Computed values

[HSE06] SnSr2O4 [Cmce, #64], at 2.5 GPa: mean atomic volume = 14.5 Å³/atom